Simulation summary

Q: What does optB88-vdW//r2SCAN+rVV10 give for tricarbonyl(2,3-dimethylbutadiene)ruthenium adsorbed on a full inhibitor layer of butanethiol (bound by BuSH → C4H9S* + ½ H2; 5.6 per nm²) on bare TiN(100) (1.78 nm² cell) (remark: not checked against measurements; its electronic state is in doubt; the reference layer relaxed to a lower form)?
A: The non-dissociative adsorption energy (negative if bound) is -0.62 eV.

Q: What does r2SCAN meta-GGA give for cleavage through a sheet of interstitial He in the (111) plane of silicon (Si) (space group #227) (1.95 He per nm² or 1 per 4 primitive cells of the plane, neutral cell, cut between atomic planes 2.36 Å apart)?
A: The energy per unit area to pull the two half-crystals rigidly apart by 0.25 Å is 0.237 J m-2, the energy per unit area to pull the two half-crystals rigidly apart by 0.45 Å is 0.612 J m-2, the energy per unit area to pull the two half-crystals rigidly apart by 0.61 Å is 0.949 J m-2, the energy per unit area to pull the two half-crystals rigidly apart by 0.65 Å is 1.034 J m-2, the energy per unit area to pull the two half-crystals rigidly apart by 0.9 Å is 1.549 J m-2 and the energy per unit area to pull the two half-crystals rigidly apart by 1.4 Å is 2.397 J m-2.

Q: What does transition-state theory on ωB97M-V//r2SCAN+rVV10 give for the reaction O-H* + Hf(NMe2)4 → O-Hf(NMe2)3* + HNMe2 (Hf(NMe2)4 = tetrakis(dimethylamido)hafnium) at a full inhibitor layer of tris(dimethylamino)(methyl)silane (bound by SiMe(NMe2)3 + H* → SiC5H15N2* + C2H7N; 1.4 per nm²) on a-SiO2 (4.1 OH/nm²) (1.45 nm² cell, gas at 10 Pa) (remark: not checked against measurements; one patch of a glass that a learned potential made; the slab has a lower form; with estimated vibrations)?
A: The log10 of the site-normalised net rate (s⁻¹) at 150 °C, parallel reactions not considered is -0.5, the log10 of the site-normalised net rate (s⁻¹) at 250 °C, parallel reactions not considered is -1.5 and the log10 of the site-normalised net rate (s⁻¹) at 350 °C, parallel reactions not considered is -2.1.

Task: estimate the transition-state theory on optB88-vdW//r2SCAN+rVV10 result for the reaction HfCp(NMe2)3 → C11H22HfN3* + H* (by C-H scission; HfCp(NMe2)3 = (cyclopentadienyl)tris(dimethylamido)hafnium) at a full inhibitor layer of ethanethiol (bound by EtSH → C2H5S* + ½ H2; 6.3 per nm²), less one molecule per cell, on pristine Ru(0001) (1.57 nm² cell, gas at 10 Pa) (remark: not checked against measurements; an unconfirmed saddle; the inhibitors move aside, over an unknown barrier; with estimated vibrations).
Answer: Arrhenius parameter Ea for the rate constant from the adsorbed state at 250 °C 1.72 eV, base-10 logarithm of the unimolecular rate constant from the adsorbed state in s⁻¹ at 250 °C -8.2 and log10 of the reactive uptake coefficient at 250 °C -20.2